At the ωB97X-D3(BJ) level, gaseous Zn(HCOO)Cl shows a permanent dipole moment of 2.56 D.